Simulation summary

a parallel bilayer of MoS2 sliding from AbA BcB to AbA CaC stacking, at +2% biaxial strain, sites lettered from the bottom, anions in capitals / LDA (remark: not checked against measurements) / shear domain wall energy (Frenkel-Kontorova model): 1.063 eV/nm / FK-model line energy of a tensile stacking boundary: 1.721 eV/nm / domain wall width w_tensile (FK model): 5.24 nm
2 QL α-In2Se3 film (octahedral sides out, tetrahedral sides in) sheared from AcBbA BcCaB to AcBbA CaAbC stacking order, stacking listed bottom to top, anions in uppercase / rev-vdW-DF2 (remark: not checked against measurements; a layer's own planes slip at some shifts, so it may keep its form only by symmetry; sensitive to the choice of valence shells) / shear domain wall energy (Frenkel-Kontorova model): 0.632 eV/nm / FK-model line energy of a tensile stacking boundary: 1.141 eV/nm / domain wall width w_tensile (FK model): 6.29 nm
2L-HfSe2 (antiparallel, AbC AcB → AbC BaC sliding), compressed along the stacking direction at 2 GPa, stacking written bottom first, anions in caps / optB86b-vdW (remark: not checked against measurements; sensitive to the choice of valence shells) / shear domain wall energy (Frenkel-Kontorova model): 0.889 eV/nm / FK-model line energy of a tensile stacking boundary: 1.394 eV/nm / domain wall width w_tensile (FK model): 5.04 nm
an antiparallel bilayer of SnS2 sliding from AbC AcB to AbC BaC stacking, at -4% biaxial strain, sites lettered from the bottom, anions in capitals / LDA (remark: not checked against measurements) / shear domain wall energy (Frenkel-Kontorova model): 0.798 eV/nm / FK-model line energy of a tensile stacking boundary: 1.349 eV/nm / domain wall width w_tensile (FK model): 6.52 nm
R-stacked bilayer WS2 sliding from the AbA BcB to the AbA CaC configuration, compressed along the stacking direction at 4 GPa, stacking written bottom first, anions in caps / optB86b-vdW (remark: not checked against measurements; sensitive to the choice of valence shells) / shear domain wall energy (Frenkel-Kontorova model): 1.537 eV/nm / FK-model line energy of a tensile stacking boundary: 2.442 eV/nm / domain wall width w_tensile (FK model): 4.30 nm
sliding vdW homobilayer of InSe (0° twist, initial stacking AbbA BccB, final stacking AbbA CaaC), biaxially strained by +1%, stacking written from the bottom layer up, anion sites capitalized / r2SCAN+rVV10 (remark: not checked against measurements) / shear domain wall energy (Frenkel-Kontorova model): 0.666 eV/nm / FK-model line energy of a tensile stacking boundary: 1.107 eV/nm / domain wall width w_tensile (FK model): 5.80 nm
2L-SnSe2 (antiparallel, AbC AcB → AbC BaC sliding), compressed along the stacking direction at 8 GPa, stacking written bottom first, anions in caps / LDA (remark: not checked against measurements) / shear domain wall energy (Frenkel-Kontorova model): 1.588 eV/nm / FK-model line energy of a tensile stacking boundary: 2.596 eV/nm / domain wall width w_tensile (FK model): 2.51 nm
stack of two identically oriented BN monolayers gliding from the Ab Bc to the Ab Ca arrangement, biaxially strained by +1%, stacking written from the bottom layer up, anion sites capitalized / optB86b-vdW (remark: not checked against measurements; sensitive to the choice of valence shells) / shear domain wall energy (Frenkel-Kontorova model): 0.726 eV/nm / FK-model line energy of a tensile stacking boundary: 1.144 eV/nm / domain wall width w_tensile (FK model): 10.45 nm